DFT results

We ran PBEsol ΔSCF on r2SCAN+rVV10 geometries on a Si atom (in Cl3Si; bonded to 3 Cl, and to O of the surface) of reacted SiHCl3 (split into Cl3Si (on O) and H (on Si)) on dried amorphous SiO2, with strained, exposed Si and 1.4 free OH per nm² (coverage 0.69 per nm²) (remark: its lab check passed, but had no case like this; one small patch, and a learned potential made the glass; the surface is metastable, as it has a lower form; other products may be lower) and found that its BE(Si 2p3/2) relative to E_vac of the surface prior to adsorption (single-line experimental calibration) is 109.09 eV and its Si 2p3/2 core-level shift with respect to the substrate line is 0.52 eV.
When a surface Si atom (bonded to 3 Si, and to In of the adsorbate; 0.1 Å below the adsorbate-free surface's top heavy atom) beside intact adsorbed InMe3 on bare Si(100), with buckled dimers (p(2×2)) (coverage 0.85 per nm²) is calculated with r2SCAN ΔSCF on r2SCAN+rVV10 geometries (remark: its lab check passed, but had no case like this; at best metastable, as a reacted form is lower), the BE(Si 2p3/2) relative to E_vac of the surface prior to adsorption (single-line experimental calibration) is 103.66 eV, the Si 2p3/2 core-level shift with respect to the substrate line is -0.59 eV, the Si 2p3/2 core-level shift excluding final-state screening, relative to the same line of the substrate is -0.51 eV and the final-state (screening) contribution to the Si 2p3/2 binding energy shift from the substrate line is -0.08 eV.